Computed values

GaAlAs₂ in P3m1, (112̄0)-oriented surface, 8.0 Å thick / HSE06@PBE / ionization energy: 5.72 eV
L11 PtAg / EAM (force field) / volume: 15.3 Å³/atom
cubic TiH₂, (1 1 1)-oriented surface, 7.7 Å thick / PBE / density of states within about 0.2 eV of the Fermi level: 0.757 states/eV per atom
MoGeSi in Cmmm, (0 1 0)-oriented surface, 8.1 Å thick / PBEsol (remark: doubtful: it includes the strain energy of another functional's geometry) / surface energy: 1.95 J/m2
carobbiite (KF), (0 0 1)-oriented surface, 10.8 Å thick / PBE+D3(BJ) / ionization energy: 5.96 eV; vs experiment: KF (Fm-3m): ionisation energy 10.44 eV (photoelectric threshold)
Li₂ZrSiO₅ in P4/nmm / MACE-MPA-0 (machine-learned potential) / shear modulus (Hill average): 61.85 GPa / Young's modulus (Hill average): 158.7 GPa / elastic constant C11: 230.8 GPa / elastic constant C12: 39.44 GPa / elastic constant C13: 93.89 GPa / elastic constant C33: 179.6 GPa
CsCNS, thin (100)-oriented layer, thickness: approx. 8 Å / HSE06@PBE / electron affinity: 1.18 eV
Pb₄TeS₃ in Pm3̄m / r²SCAN / bulk modulus: 54 GPa
LaBi3Sc2Al2O12 in P-4 / PBEsol (remark: doubtful: the cell and its end members may not have kept one structure) / energy of mixing from La2ScAlO6 and Bi2ScAlO6 in the I4/m structure: -0.198 meV/atom
Te in C2 / PBE / lattice constant a: 7.829 Å / lattice constant b: 4.521 Å / lattice constant c: 5.954 Å / density: 6.033 g/cm³ / mean distance to the nearest neighbour: 2.889 Å / mean distance from Te to its 2 nearest neighbours: 2.889 Å; vs experiment: Te (hexagonal-rhombohedral, metallic, P3121): density 6.24 g/cm³
Cd₃ZnO₄ in C2/m / PBE / volume: 12.7 Å³/atom
InGaSe₂ in P6̄m2, Pb_In center, substituted fraction x = 1/8 / PBEsol (remark: doubtful: it includes the strain energy of another functional's geometry) / substitution energy: 1.31 eV